compound & symmetry & case & theory & remark & net spin magnetic moment per cell [Bohr magnetons] & largest local magnetic moment (spin contribution) [Bohr magnetons] \\
\hline
Cs$_{2}$GeF$_{2}$Cl$_{4}$ & I4/mmm, No. 139 & Ga atom occupying a Ge lattice site (Ga$_{Ge}$), on 1 of 4 sublattice sites & TASK & doubtful & 0.274 & 0.048 \\
NaLiSiH$_{6}$ & P312, No. 149 & neutral vacancy on the Li sublattice (V$_{Li}$), supercell size: 72 atoms & vdW-DF-cx & - & 1 & 0.038 \\
ordered GeS$_{0.375}$Se$_{0.625}$ & P1, No. 1 & neutral vacancy on the Ge sublattice (V$_{Ge}$) (site 6 of 6), supercell size: 32 atoms & DFT (LDA) & - & 0.000 & 0.000 \\
BaO$_{8}$Cl$_{2}$ & Fddd, No. 70 & neutral vacancy on the Ba sublattice (V$_{Ba}$), supercell size: 44 atoms & MVS & - & 2 & 0.127 \\
Mg3BN3 & P63/mmc & As substituting for Mg (4-fold site), 1 in 18 & r²SCAN+rVV10 & doubtful: the moment doesn't fit the electron count, so bands are partly filled on this k-mesh & 0.875 & 0.156 \\
kesterite-type Cu$_{2}$ZnGeTe$_{4}$ & - & Fe atom occupying a Ge lattice site (Fe$_{Ge}$), on 1 of 4 sublattice sites & DFT-r2SCAN & - & 4 & 3.523 \\
h-BN & P6$_{3}$/mmc, No. 194 & Fe atom occupying a B lattice site (Fe$_{B}$), on 1 of 24 sublattice sites & N12 & - & 1 & 0.888 \\
SrSnS$_{3}$ & R-3, No. 148 & Sb atom occupying a Sn lattice site (Sb$_{Sn}$), on 1 of 6 sublattice sites & DFT-PBEsol & doubtful: the moment doesn't fit the electron count, so bands are partly filled on this k-mesh & 0.875 & 0.132 \\
ordered Ba$_{0.5}$Sr$_{0.5}$Te & R-3m, No. 166 & neutral vacancy on the Te sublattice (V$_{Te}$), supercell size: 28 atoms & WC & doubtful: a missing or small moment may come from starting with too little spin, or none & 0.000 & 0.000 \\
CuInTe2 & I-42d & Hf substituting for In, 1 in 8 & DFT-PBEsol & - & 0.921 & 0.319 \\
CsYIn$_{2}$Br$_{6}$ & R3, No. 146 & neutral vacancy on the In sublattice (V$_{In}$) (site 2 of 2), supercell size: 30 atoms & MGGAC & - & 1.007 & 0.558 \\
HfSiO4 & I41/amd & Ru substituting for Hf, 1 in 8 & DFT-PBEsol & - & 4 & 2.441 \\